First-principles data

Q: What does DFT-PBEsol give for Zn2Al3GaSe8 in R-3m?
A: The density is 5.121 g/cm³, the mean distance to the nearest neighbour is 2.479 Å, the lattice constant a is 7.479 Å, the lattice constant c is 18.34 Å, the mean distance from Ga to its 6 nearest neighbours is 2.576 Å and the mean distance from Al to its 6 nearest neighbours is 2.550 Å.